First-principles data

A (001)-oriented film of La8PdSn2 (thickness ≈ 13 Å, indices referred to the ordered cell, Lu substituted for the outermost La) was studied in PBEsol, where its density of electronic states g(E) within roughly 0.2 eV on either side of the Fermi level equals 1.061 states/eV per atom.